First-principles data

1. α′-Ag3In (space group No. 221), Fuchs–Sondheimer p = 0, no grain-boundary scattering, averaged over orientations: RPBE + a Boltzmann size-effect model (remark: not checked against measurements; its bulk resistivity comes from a calculation that missed its lab check) square-wire resistivity at 295 K (5 nm wide) 26.0 μΩ cm, square-wire resistivity at 295 K (10 nm wide) 16.4 μΩ cm, square-wire resistivity at 295 K (20 nm wide) 11.5 μΩ cm, square-wire resistivity at 295 K (50 nm wide) 8.58 μΩ cm